r2SCAN meta-GGA gives TiNbSi2P2 in #99 an absorptive part of the interband relative permittivity at 0.5 eV of 19, an absorptive part of the interband relative permittivity at 0.75 eV of 17, an absorptive part of the interband relative permittivity at 1 eV of 17, an absorptive part of the interband relative permittivity at 1.25 eV of 17, an absorptive part of the interband relative permittivity at 1.5 eV of 13 and an absorptive part of the interband relative permittivity at 2 eV of 16. r2SCAN meta-GGA gives CrRu3Ga2 in #123 an absorptive part of the interband relative permittivity at 3 eV of 20 and an absorptive part of the interband relative permittivity at 5 eV of 8.3. r2SCAN meta-GGA gives LaCuZn4 in P-6m2 a bulk modulus B of 87 GPa. r2SCAN meta-GGA predicts that La6RuAg5 in #65 has an absorptive part of the interband relative permittivity at 3 eV of 10 and an absorptive part of the interband relative permittivity at 5 eV of 5.9.